Simulation summary

tetragonal Pt8In (space group I4/mmm, tetragonal) by LDA (VWN) -> DOS near EF (about ±0.4 eV) 1.003 states/eV per atom
orthorhombic Ti3InN (space group Cmmm, orthorhombic), S replacing N, 1 in every 6 substituted by r2SCAN+SOC -> DOS near EF (about ±0.4 eV) 0.661 states/eV per atom
hexagonal Hf5Ge3 (space group P6_3/mcm, hexagonal), Al replacing Ge, 1 in every 12 substituted by DFT (r2SCAN) -> DOS near EF (about ±0.4 eV) 0.453 states/eV per atom
orthorhombic LaRh2P2 (space group Cmme, orthorhombic) by DFT (PBEsol) -> DOS near EF (about ±0.4 eV) 0.514 states/eV per atom
tetragonal Zr4Ru (space group I4/m, tetragonal), neutral Ru vacancy, 25-site supercell by DFT (PBEsol) -> DOS near EF (about ±0.4 eV) 1.081 states/eV per atom
monoclinic Cu2GeSSe2 (space group Cm, monoclinic), Ga replacing Ge, 1 in every 5 substituted by hybrid DFT (HSE06) -> DOS near EF (about ±0.4 eV) 0.141 states/eV per atom
cubic CuSbSe (space group P2_13, cubic), Sn replacing Sb, 1 in every 8 substituted by TM -> DOS near EF (about ±0.4 eV) 0.422 states/eV per atom
Y6RhZn (space group C2/m) by hybrid DFT (HSE06) -> DOS near EF (about ±0.4 eV) 0.923 states/eV per atom
monoclinic YCo4Ni8 (space group C2/m, monoclinic) by hybrid DFT (HSE06) -> DOS near EF (about ±0.4 eV) 0.249 states/eV per atom, spin polarization ratio near the Fermi energy -9.65 %, largest single-site spin moment (m_max) 2.165 μB
monoclinic VSnS2Se2 (space group Pm, monoclinic) by rVV10 -> DOS near EF (about ±0.4 eV) 0.545 states/eV per atom, spin polarization ratio near the Fermi energy 41.59 %, largest single-site spin moment (m_max) 0.845 μB
tetragonal CsCu4S3 (space group P4/mmm, tetragonal), Cl replacing S (8-fold site), 16.7% Cl doping by DFT (PBEsol) (remark: doubtful: the average over energy may be far from the value at the Fermi level itself, and can even change the other way) -> DOS near EF (about ±0.4 eV) 0.393 states/eV per atom
cubic SnPtGe (space group F-43m, cubic), Bi replacing Ge, 1 in every 8 substituted by DFT-LDA -> DOS near EF (about ±0.4 eV) 0.434 states/eV per atom
rhombohedral RhCu5 (space group R32, rhombohedral) by SCAN+rVV10 -> DOS near EF (about ±0.4 eV) 0.503 states/eV per atom
trigonal HgSb2 (space group P-3m1, trigonal), neutral Hg vacancy, 27-site supercell by r2SCAN+rVV10 (remark: doubtful) -> DOS near EF (about ±0.4 eV) 0.291 states/eV per atom
triclinic Ti5Nb3N8 (space group P-1, triclinic), Mo replacing Nb (site 1 of 2), 1 in every 6 substituted by DFT (PBEsol) -> DOS near EF (about ±0.4 eV) 0.443 states/eV per atom
tetragonal Cu2NiIn (space group P4/nmm, tetragonal) by DFT (r2SCAN) -> DOS near EF (about ±0.4 eV) 0.403 states/eV per atom
cubic HfPdAgIn (space group F-43m, cubic), Zn replacing In, 1 in every 8 substituted by DFT (PBEsol) -> DOS near EF (about ±0.4 eV) 0.422 states/eV per atom
hexagonal Ca2Pd3Ag (space group P6_3/mmc, hexagonal), neutral Pd vacancy, 36-site supercell by DFT (r2SCAN) -> DOS near EF (about ±0.4 eV) 0.384 states/eV per atom
monoclinic Ag9Cu3Sn4 (space group Pm, monoclinic), Ge replacing Sn (site 4 of 4), 1 in every 8 substituted by DFT (PBEsol) -> DOS near EF (about ±0.4 eV) 0.287 states/eV per atom
trigonal Hf3Rh2In3 (space group P31m, trigonal), Sn replacing In, 1 in every 18 substituted by r2SCAN+SOC -> DOS near EF (about ±0.4 eV) 0.407 states/eV per atom
orthorhombic TiRh5 (space group Cmmm, orthorhombic), Zr replacing Ti, 1 in every 6 substituted by DFT (r2SCAN) -> DOS near EF (about ±0.4 eV) 0.988 states/eV per atom
tetragonal SrMg4La5 (space group P4/mmm, tetragonal), Ca replacing La (8-fold site), 1 in every 20 substituted by DFT (PBEsol) -> DOS near EF (about ±0.4 eV) 1.157 states/eV per atom
cubic SrRu4Sb12 (space group Im-3, cubic), Ga replacing Sb, 1 in every 24 substituted by r2SCAN+SOC -> DOS near EF (about ±0.4 eV) 0.422 states/eV per atom
trigonal Ta2MoCo8Ni (space group P3m1, trigonal) by r2SCAN+rVV10 -> DOS near EF (about ±0.4 eV) 1.074 states/eV per atom, spin polarization ratio near the Fermi energy -21.97 %, largest single-site spin moment (m_max) 1.786 μB